First-principles data

amorphous indium zinc oxide with an atomic In:Zn ratio of 1:2, Zn atom (bonded to 5 O; 3.22 Å from the defect) at an O vacancy (charge 0; the missing O was bonded to 2 In and 2 Zn; nearest metals In at 1.7 Å, Zn at 2.1 Å, Zn at 2.4 Å, In at 2.6 Å and Zn at 3.2 Å) by DFT (r2SCAN) (remark: such values missed their lab check; a learned potential made the glass; it may ionize in a larger cell) => ⁶⁷Zn C_Q 29.6 MHz, η (EFG) 0.06
amorphous Ga-Zn oxide (Ga:Zn = 1:1), Zn atom (bonded to 4 O; 2.11 Å from the defect) at an O vacancy (charge +2; the missing O was bonded to 2 Ga and 1 Zn; nearest metals Ga at 2.0 Å, Ga at 2.1 Å, Zn at 2.1 Å, Ga at 2.2 Å and Ga at 3.2 Å) by DFT (r2SCAN) (remark: such values missed their lab check; a learned potential made the glass; includes a lasting rearrangement of the glass) => ⁶⁷Zn C_Q -27.3 MHz, η (EFG) 0.52
amorphous In-Ga-Zn oxide (In:Ga:Zn = 2:1:3), Zn atom (bonded to 4 O; 3.69 Å from the defect) at an O vacancy holding one H (charge -1; as H on metal; the missing O was bonded to 1 In and 3 Zn; nearest metals In at 1.6 Å, Zn at 2.0 Å, Zn at 2.0 Å, Zn at 2.2 Å and Zn at 3.1 Å) by DFT (r2SCAN) (remark: such values missed their lab check; a learned potential made the glass; it may ionize in a larger cell; metals trap two of the electrons, and in HSE06 such forms are almost never as stable as charge +1) => ⁶⁷Zn C_Q 11.7 MHz, η (EFG) 0.77
amorphous gallium zinc oxide with an atomic Ga:Zn ratio of 1:5, Zn atom (bonded to 3 O; to 4 O without the defect; 2.33 Å from the defect) at an O vacancy (charge +2; the missing O was bonded to 2 Ga and 1 Zn; nearest metals Zn at 2.3 Å, Ga at 2.9 Å, Ga at 2.9 Å, Zn at 3.0 Å and Zn at 3.2 Å) by HSE06 on r2SCAN geometries (remark: such values missed their lab check; a learned potential made the glass; includes a lasting rearrangement of the glass) => ⁶⁷Zn C_Q 49.5 MHz
amorphous gallium zinc oxide with an atomic Ga:Zn ratio of 1:2, Zn atom (bonded to 5 O; 3.71 Å from the defect) at an O vacancy with one H 3.8 Å away (charge -1; as H on metal; the missing O was bonded to 2 Ga and 1 Zn; the metals nearest to the vacant site are Zn at 1.7 Å, Ga at 1.8 Å, Zn at 2.1 Å, Zn at 2.4 Å and Zn at 2.8 Å) by HSE06 on r2SCAN geometries (remark: such values missed their lab check; a learned potential made the glass; metals trap two of the electrons, and in HSE06 such forms are almost never as stable as charge +1) => ⁶⁷Zn C_Q -20.4 MHz
amorphous gallium zinc oxide with an atomic Ga:Zn ratio of 2:1, Zn atom (bonded to 5 O; to 3 O without the defect; 2.59 Å from the defect) at interstitial H (charge +1; as a hydroxyl; nearest metals Zn at 2.4 Å, Ga at 2.4 Å, Ga at 2.6 Å, Zn at 2.6 Å and Ga at 2.8 Å) by DFT (r2SCAN) (remark: such values missed their lab check; a learned potential made the glass; includes a lasting rearrangement of the glass) => ⁶⁷Zn C_Q 27.6 MHz, η (EFG) 0.26
amorphous mixed oxide of indium, gallium and zinc in the atomic proportions 1:1:2, Zn atom (bonded to 4 O; 2.82 Å from the defect) at an O vacancy (charge 0; the missing O was bonded to 1 In and 2 Zn; nearest metals Zn at 1.6 Å, Zn at 1.6 Å, In at 2.1 Å, Zn at 2.8 Å and In at 3.0 Å) by HSE06 on r2SCAN geometries (remark: such values missed their lab check; a learned potential made the glass) => ⁶⁷Zn C_Q 16.4 MHz
amorphous indium zinc oxide with an atomic In:Zn ratio of 1:5, Zn atom (bonded to 4 O at 1.91 to 2.04 Å) (the higher in coupling of 2 such), quenched structure 4, no defects by DFT (r2SCAN) (remark: such values missed their lab check; a learned potential made the glass) => ⁶⁷Zn C_Q 23.5 MHz, η (EFG) 0.33